Crystal  Space group  Theory  Remark  ΔH_mix relative to KPrS2 (R-3m) and KYS2 (R-3m) [meV/atom]
monoclinic K3Pr2YS6 (potassium praseodymium yttrium sulfide)  C2/m  HSE  doubtful: it includes the strain energy of another functional's geometry  3.021